DFT results

| formula | symmetry | case | functional | remark | result | experimental value |
|---|---|---|---|---|---|---|
| Mg3Y3PdGa2 | P31m | neutral Y interstitial, 27-atom cell, from the pure elements | OFR2 | doubtful: it includes the strain energy of another functional's geometry | E_form 2.53 eV | - |
| orthorhombic Al3Cu3Ti2 | Pmmm | Hg substituting for Al (site 2 of 3), 1/12 substitution | DFT (r2SCAN) | - | lattice parameter a 3.841 angstrom; length of lattice vector b 3.934 angstrom; lattice constant c 7.581 angstrom; average of the 12 shortest interatomic distances from the doping site 2.797 angstrom; relative change in mean atomic volume 1.488 % | - |
| trigonal Ti5NbC6 | P-3m1 | Mg substituting for Ti (site 1 of 3), 1/20 substitution | SevenNet-0 (machine-learned potential) | - | substitution energy 3.57 eV | - |
| tetragonal Au2NbZr5 | P-4m2 | - | OFR2 | - | mean atomic volume 19.9 A^3/atom | - |
| monoclinic Ca2Sr5 | C2/m | Hf substituting for Ca, 1/8 substitution | r2SCAN+D3(BJ)-ATM | - | DOS within ~0.4 eV of EF 1.300 states/eV per atom | - |
| rhombohedral TaLaBa2O6 | R-3 | Na substituting for Ta, 1/4 substitution | PET-OMat-S (machine-learned potential) | - | substitution energy 12.69 eV | - |
| cubic MoW | Fd-3m | - | PBEsol+DMFT | - | max. long-lived d moment (PM state) 0.050 μ_B; maximum instantaneous local moment of a d shell 1.729 μ_B; quasi-particle mass in units of the bare band mass 1.045 | - |
| InGaNAs | Pmc21 | (110) surface, 16.4 Å film | N12 | doubtful: it includes the strain energy of another functional's geometry | γ_surf 0.53 J/m2 | - |
| Ti4N3 | R-3m | O substituting for N (site 2 of 2), 1 in 12 | DFT-PBEsol | doubtful: the average over energy may be far from the value at the Fermi level itself, and can even change the other way | DOS within ~0.4 eV of EF 0.487 states/eV per atom | - |
| cubic OsNiBa2O6 | Fm-3m | La substituting for Ba, 1/8 substitution | MS1 | - | DOS within ~0.4 eV of EF 0.334 states/eV per atom; spin polarization ratio near the Fermi energy 96.01 %; total magnetic moment per cell 17 μ_B; maximum atom-resolved spin moment 1.739 μ_B | - |
| cubic Al2CuPd (110) surface | Fm-3m | film 6.4 angstroms in thickness | r2SCAN+SOC | doubtful | DOS within ~0.2 eV of EF 0.351 states/eV per atom | - |
| Cu2PdSc2 | - | thin film exposing the (110) face, approximately 12 Å thick, indexed in the ordered unit cell, with Ni on the outermost Cu sites | DFT-PBEsol | - | average nearest-neighbour interatomic distance 2.542 angstrom; distance between the outermost atomic planes 9.428 angstrom; first-neighbor distance from a substitutional site to the film's host atoms 2.403 angstrom | - |
| tetragonal FeCuSr2O3S (100) surface | P4/nmm | film 3.8 angstroms in thickness | DFT (r2SCAN) | doubtful: a reported test of magnetic order or of stability may not show what is said of it | net spin moment 0.61 μ_B/atom | - |
| stannite SnCdCu2Se4 | I-42m | Ge substituting for Se, 1/16 substitution | mTASK | - | calculated maximum bandgap in the neighbourhood of the Fermi energy 0.311 eV; calculated electronic gap between occupied and empty levels 0.000 eV | undoped SnCdCu2Se4 (tetragonal, I-42m): band gap = 0.89 eV |
| orthorhombic NiMoB2 | Pnma | - | DFT (r2SCAN) | - | lattice parameter a 5.286 angstrom; length of lattice vector b 3.108 angstrom; lattice constant c 8.984 angstrom; density ρ 7.931 g/cm^3; average nearest-neighbour interatomic distance 1.970 angstrom; minimum nearest-neighbour distance 1.771 angstrom | - |
| AlCuTe2 | - | 2D sheet | HSEsol | - | EA 3.24 eV | - |
| monoclinic CuYSe2 | P2_1/c | neutral Li interstitial defect, 32-atom simulation cell, with respect to the elemental phases | DFT (r2SCAN) | - | E_form 0.25 eV | - |
| orthorhombic BiCa8SbTe4Br2 | C222 | - | sX-LDA | - | median photon energy of the optical transitions 4.693 eV | - |
| rhombohedral Pd3Pt5 | R-3m | neutral Pt vacancy defect (site 1 of 3), supercell of 32 atoms, under palladium-rich conditions | vdW-DF-C09 | doubtful: it includes the strain energy of another functional's geometry | E_form 1.77 eV | - |
| tetragonal RaFAt (101) surface | P4/nmm | film 8.3 angstroms in thickness | DFT-PBEsol | - | VBM depth below vacuum 4.04 eV | - |
| cubic NiCo4Nb | F-43m | neutral Nb vacancy defect, 24-atom simulation cell, with respect to the elemental phases | DFT (LDA) | doubtful: it includes the strain energy of another functional's geometry | E_form 5.57 eV | - |
| monoclinic Al4Au8Y | C2/m | neutral H interstitial defect, 26-atom simulation cell, with respect to the elemental phases | DFT-PBEsol | - | E_form 0.67 eV | - |
| tetragonal Ni2Co5Fe (100) surface | I4/mmm | film 3.5 angstroms in thickness | r2SCAN+rVV10 | - | DOS within ~0.2 eV of EF 0.832 states/eV per atom; maximum atom-resolved spin moment 3.221 μ_B | - |
| tetragonal SnZnNb14 | P4/mmm | neutral Nb vacancy defect (site 5 of 5), 32-atom host supercell | HSE12s | - | DOS within ~0.4 eV of EF 0.878 states/eV per atom | - |